First-principles data

## Y2Sc2Si3(11-20) surface (space group No. 187), 7.1 Å slab
r²SCAN results
density of states within about 0.2 eV of the Fermi energy: 0.744 states/eV per atom

## ordered W0.5Mo0.5Ge0.5Si1.5(010) surface (space group No. 38), 6.9 Å slab
GGA-PBE results
remark: doubtful
density of states within about 0.2 eV of the Fermi energy: 0.676 states/eV per atom

## IrPd2NiGe2(001) surface (space group No. 115), 6.4 Å slab
optB88-vdW results
density of states within about 0.2 eV of the Fermi energy: 0.663 states/eV per atom

## VSe2 (space group No. 164), nanosheet, 1 ML
PBE+D3(BJ) results
remark: not the ground state
density of states within about 0.2 eV of the Fermi energy: 0.526 states/eV per atom
near-EF spin polarization: -15.09 %
maximum site-projected spin moment: 0.583 μB

## Nb4CN2(100) surface (space group No. 119), 10.9 Å slab
GGA-PBE results
density of states within about 0.2 eV of the Fermi energy: 0.462 states/eV per atom

## CrNbC2 (space group No. 187)
GGA-PBEsol results
density of states within about 0.2 eV of the Fermi energy: 0.584 states/eV per atom
avg. Fermi velocity vF: 3.010 10⁵ m/s

## SnSeTe (space group P3m1), sheet, 4 layers
PBE+D3(BJ) results
density of states within about 0.2 eV of the Fermi energy: 0.401 states/eV per atom

## B2 VMn(110) surface, 9.9 Å slab
LDA results
remark: doubtful
density of states within about 0.2 eV of the Fermi energy: 0.881 states/eV per atom